Calculated properties

Calculations on orthorhombic Sn2N2BrI (space group Pmm2) with PET-OMAD-S+D3(BJ) (machine-learned potential) yield a lowest zone-centre optic mode frequency (negative when imaginary) of 44.85 cm^-1.
Calculations on Mo15Ru (space group Pm-3m) with PET-OMat-S (machine-learned potential) (remark: without LO-TO splitting) yield a highest phonon wavenumber at q = 0 (without LO–TO splitting) of 250 cm^-1.
With MACE-MPA-0 (machine-learned potential), we obtain for tetragonal TaGeNi12Ga2 (space group I4/mmm) an E_f of -0.31 eV atom⁻¹.
Calculations on orthorhombic Ca2PtCuAl4 (space group Amm2) (using the Ba2PtCuAl4 cell parameters) with SevenNet-l3i5 (machine-learned potential) yield a B_0 of 17 GPa.
With DFT-HSE06, we obtain for tetragonal diplatinum silicide (+2% strain along [110], no Poisson relaxation) a computed E_g of 0.00 eV.
Calculations on hexagonal InSe (indium monoselenide) (space group P6_3/mmc) (starting from the wurtzite structure) with rVV10 yield an E_f of -0.34 eV atom⁻¹. When InSe (rhombohedral, R3m) is measured, the formation enthalpy is -118 kJ/mol, or -0.6115 eV/atom (298 K).
With DFT-PBEsol, we obtain for orthorhombic YCd4 (space group Pmma) (remark: doubtful: a label or description may not fit the structure that was computed) an average distance from the Cd site to its first coordination shell of 2.890 Å.
Calculations on tetragonal MnFe5Co2 (space group I4/mmm) with PET-OMat-S (machine-learned potential) (remark: without LO-TO splitting) yield a highest phonon wavenumber at q = 0 (without LO–TO splitting) of 313 cm^-1.